Computed values

An O atom (of a hydroxyl; neighbours In at 2.14 Å (which has 5 O), In at 2.16 Å (5 O), Zn at 2.26 Å (5 O); H at 0.984 Å; 0.98 Å from the defect) at interstitial H (charge +1; as a hydroxyl; nearest metals In at 2.6 Å, Zn at 2.6 Å, Ga at 2.7 Å, In at 2.8 Å and Zn at 2.8 Å) in low-density amorphous InGaZnO4 (5.24 g/cm³) was studied in HSE06 ΔSCF on r2SCAN geometries (remark: a learned potential made the glass; without the cell's charged background, about 0.2 eV higher per unit of positive charge), where its O 1s XPS binding energy shift vs. the mean over O atoms in the defect-free film equals 1.73 eV.